Simulation summary

r2SCAN + SOC run on CsF7W (space group Pa-3) finished: valence-band spin splitting = 0.00 meV, valence-band linear Rashba/Dresselhaus spin-splitting coefficient = 0.00 eV Å, conduction-band spin splitting = 0.00 meV, conduction band spin splitting parameter α_c = 0.00 eV Å
r2SCAN + SOC run on trigonal O2SY2 finished: valence-band spin splitting = 0.00 meV, valence-band linear Rashba/Dresselhaus spin-splitting coefficient = 0.00 eV Å, conduction-band spin splitting = 0.00 meV, conduction band spin splitting parameter α_c = 0.00 eV Å
r2SCAN + SOC run on O13P3Sb3 (space group P21/m) finished: valence-band spin splitting = 0.00 meV, valence-band linear Rashba/Dresselhaus spin-splitting coefficient = 0.00 eV Å, conduction-band spin splitting = 0.00 meV, conduction band spin splitting parameter α_c = 0.00 eV Å
r2SCAN + SOC run on cubic BiRb3 finished: valence-band spin splitting = 0.00 meV, valence-band linear Rashba/Dresselhaus spin-splitting coefficient = 0.00 eV Å, conduction-band spin splitting = 0.00 meV, conduction band spin splitting parameter α_c = 0.00 eV Å
r2SCAN + SOC run on BeN6O14 (space group Fdd2) finished: valence-band spin splitting = 0.00 meV, conduction-band spin splitting = 0.00 meV
r2SCAN + SOC run on Al2B2CaO7 (space group R32) finished: valence-band spin splitting = 16 meV, conduction-band spin splitting = 0.00 meV
r2SCAN + SOC run on Al2Cl8InRb (space group R-3) finished: valence-band spin splitting = 0.00 meV, valence-band linear Rashba/Dresselhaus spin-splitting coefficient = 0.00 eV Å, conduction-band spin splitting = 0.00 meV, conduction band spin splitting parameter α_c = 0.00 eV Å
r2SCAN + SOC run on BeCsF4Tl (space group P21/m) finished: valence-band spin splitting = 0.00 meV, valence-band linear Rashba/Dresselhaus spin-splitting coefficient = 0.00 eV Å, conduction-band spin splitting = 0.00 meV, conduction band spin splitting parameter α_c = 0.00 eV Å